DFT results

As1 Se1 Tl5 (P21/m) | r2SCAN+rVV10 | energy of formation: -0.17 eV/atom
Co1 Fe5 O24 P6 (R3) | HSE06 | calculated least direct gap: 2.99 eV
C15H12S4 (P21212) | r2SCAN+rVV10 | electron mass (along a): 4.0 m_e | electron mass (along c): 5.7 m_e | electron mass (along b): 7.2 m_e
Bi2 S6 Sr5 Te2 (P-3m1) | r2SCAN shifted to the HSE06 gap with spin–orbit coupling | calculated onset above band gap: 0.03 eV | onset of direct absorption at 10 per μm: 1.73 eV | direct absorption at 589 nm: 14 per μm | efficiency of an ideal solar cell 0.5 μm thick by direct absorption: 21.4 %